compound; symmetry; functional; remark; ΔH_mix relative to Cs2AgTlF6 (Fm-3m) and Cs2AgTlCl6 (Fm-3m) [meV/atom]
Ag1 Cl4 Cs2 F2 Tl1; I4/mmm, tetragonal; DFT (r2SCAN); doubtful: the cell and its end members may not have kept one structure; 29.09
Ag1 Cl2 Cs2 F4 Tl1; I4/mmm, tetragonal; DFT (PBEsol); doubtful: the cell and its end members may not have kept one structure; 38.89